{"compound": "Fd-3m Bi2Ru2O7(100) on Fm-3m SrTe(100)", "method": "r2SCAN+rVV10", "remark": "this method failed a lab check: work of separation", "work of separation [J/m²]": 0.67}
{"compound": "MgGeAs₂(110) [I4̄2d] on top of AlGaAs₂(100) [P4̄m2] [zincblende (110)]", "method": "r2SCAN+rVV10 with HSE06 band edges", "remark": "not checked against measurements", "valence offset (film less substrate) [eV]": -0.05, "conduction offset (film less substrate) [eV]": -0.29}
{"compound": "AlAs₀.₅P₀.₅/ZnS interface on a (110) GaP₀.₉₃₇₅Sb₀.₀₆₂₅ substrate", "method": "HSE06+SOC", "remark": "this method failed a lab check: barrier for electrons", "electron barrier from the first layer into the second [eV]": 0.269}
{"compound": "Ccce AuSn4(001) on I4/mmm Pa(101)", "method": "r2SCAN+rVV10", "work of separation [J/m²]": 2.17, "shortest distance across [Å]": 2.93, "contact potential [eV]": 0.71}
{"compound": "film of Ti₆Ge₅(010) [Ibam] on Ca₂Sn(001) [Pnma]", "method": "r2SCAN+rVV10", "remark": "this method failed a lab check: work of separation", "work of separation [J/m²]": 1.65}
{"compound": "largely disordered Zn3Mo on amorphous HfO2 with 7 O/nm² between them", "method": "DFT-r2SCAN", "remark": "a learned potential made the glass; this method failed its lab check", "effective work function [eV]": 4.766}
{"compound": "film of TbMg(110) [Pm3̄m] on MoP₂(010) [Cmc2₁]", "method": "r2SCAN+rVV10", "work of separation [J/m²]": 2.70, "shortest distance across [Å]": 2.47, "contact potential [eV]": -1.22}
{"compound": "film of crystalline V₃AlN₄ on a-HfO₂, with 4.5 interfacial O atoms per nm²", "method": "DFT-r2SCAN", "remark": "a learned potential made the glass; this method failed its lab check", "effective work function [eV]": 5.260}
{"compound": "ScAu on ZnO(0001)", "method": "r2SCAN with HSE06 band edges", "remark": "this method failed its lab check", "electron barrier [eV]": -0.80, "hole barrier [eV]": 3.30}
{"compound": "film of TiO₂(112) [I4₁/amd] on As₂Te₃(001) [C2/m]", "method": "r2SCAN+rVV10", "work of separation [J/m²]": 0.24, "shortest distance across [Å]": 2.89, "interface dipole [eV]": 0.55}
{"compound": "Nb5Si3 on Si(111), with segregated Se", "method": "DFT-r2SCAN", "interface energy [J/m²]": 1.18}
{"compound": "film of largely disordered CrY on a-Al₂O₃", "method": "DFT-r2SCAN", "remark": "a learned potential made the glass", "work function of the parted electrode [eV]": 2.840, "unrelaxed work of separation [J/m²]": 4.410}
{"compound": "PtSn₂ in contact with InP(110)", "method": "r2SCAN with HSE06 band edges", "remark": "this method failed its lab check", "electron barrier [eV]": 0.44, "hole barrier [eV]": 0.90}
{"compound": "a-Ti₀.₆Hf₀.₄O₂ on top of 4H-SiC", "method": "r2SCAN with hybrid band edges", "remark": "a learned potential made the glass; this method failed a lab check: barrier for electrons", "electron barrier [eV]": -0.076}
{"compound": "film of CoSi₂(111) [Fm3̄m] on HfSiO₄(101) [I4₁/amd]", "method": "r2SCAN+rVV10", "remark": "this method failed a lab check: work of separation", "work of separation [J/m²]": 1.16}
{"compound": "Au₃Cu in contact with ZnO(101̄0)", "method": "DFT-r2SCAN", "interface energy [J/m²]": 1.12}